Q: What does r2SCAN+rVV10 give for the band of the antisymmetric C-H stretch of CH3 bonded to Si (18 modes per cell) on silicon (111) surface terminated with one CH3 group per outermost atom (1.2 nm² cell) (remark: not checked against measurements; this method's intensities are noisy on Si and Ge, and weak ones by twofold or more)?
A: The IR band intensity per simulation cell (electric field along the surface normal) is 1.5 km/mol.

Task: estimate the GGA-PBEsol result for the band of the bend of OH bonded to Si (mixed with the motion of the slab's own bonds; Si-O stretch of OH bonded to Si; 2 modes per cell) at the reacting site before the step O-H* + SiH2I2 → O-SiH2I* + HI on α-cristobalite SiO2(101) surface with 4.9 single silanol groups per nm² (1.6 nm² cell) (remark: not checked against measurements).
Answer: IR band intensity per simulation cell (electric field along the surface normal) 11 km/mol

Q: What does r2SCAN+rVV10 give for the band of the twist of NH2 bonded to two Si (mixed with the Mo-N stretch of N bonded to Mo and Si; Si-N stretch of N bonded to Mo and Si; the lower in wavenumber of 2 such; one mode per cell) at the reacting site after the step N-MoF5* + N2H4 → N-MoF4(NHNH2)* + HF (earlier: MoF6 binds at N-H and loses F as HF; one surface proton had also moved) on β-Si3N4(0001) with surface densities of 6.0 nm⁻² for NH2 and 6.0 nm⁻² for NH (1.5 nm² cell) (remark: not checked against measurements; the product may have lower forms)?
A: The IR band intensity per simulation cell (electric field along the surface normal) is 150 km/mol.